Task: estimate the DFT (PBEsol) result for the band of the O-H stretch of hydrogen-bonded OH bonded to Si (one mode per cell) at the reacting site after the step O-SiMe3* + ZrCl4 → O-ZrCl3* + SiMe3Cl (earlier: SiMe3(NMe2) binds at O-H and loses NMe2 as HNMe2) on α-cristobalite SiO2(101) with 4.9 single silanols per nm² (1.6 nm² cell) (remark: not checked against measurements; the product may have lower forms).
Answer: IIR per cell (E ⊥ surface) 140 km/mol